Formula & Symmetry & Case & Theory & Result \\
\hline
ScZrRuIr & F-43m & (110) surface, 6.8 Å film & DFT-HSE06 & calculated VBM–CBM gap 0.00 eV \\
BaRh2Sb & R-3m & (11-20) surface, 9.0 Å film & DFT-r2SCAN & vacuum work function 3.30 eV \\
CoPtSi2 & P21 & (001) surface, 4.7 Å film & DFT-r2SCAN & surface energy per unit area 0.79 J m-2 \\
HgAlSCl & P3m1 & Au dopant on a Hg site (Au_Hg), sublattice concentration 1/9 & rVV10 & a 3.630 angstrom; length of lattice vector c 9.343 angstrom; average distance from the dopant site to its 12 nearest neighbors 3.627 angstrom; relative change in volume per atom 1.308 % \\